an N vacancy with added F near the interface of Si3N4 on the polar faces of GaN (d = 6.0 Å into GaN, interface 2: N-polar GaN(000-1)/Si3N4) was studied in HSE06 (remark: one site in one model; this method missed its lab check), where its defect transition level (+2/0) above EV of GaN equals 2.60 eV.
C on Ga's site with added H near the interface of SiO2 on the polar faces of GaN (d = 3.7 Å into GaN, interface 1: Ga-polar GaN(0001)/SiO2) was studied in HSE06 (remark: one site in one model; a metastable level; the passivant doesn't stay bonded at the defect; this method missed its lab check), where its defect transition level (+2/+1) above EV of GaN equals 2.12 eV and its defect transition level (+1/0) above EV of GaN equals 1.58 eV.